Simulation summary

## HfTaIr6 (P4/mmm, no. 123)
PBE results
E_f: -0.74 eV per atom

## LiScZrO4 (Pmc21, no. 26)
r2SCAN results
density: 4.12 g/cm³